Within r²SCAN, Hf3 N6 W1 [Cmc2₁] is found to have a magnetic moment of 0.00 Bohr magnetons per atom.
Within r2SCAN+U, SrLaMnRhO6 [R3] is found to have a magnetic moment of 0.30 Bohr magnetons per atom.
Within r²SCAN, Al1 Ir1 Mn3 [P2₁2₁2₁] is found to have a magnetic moment of 0.00 Bohr magnetons per atom.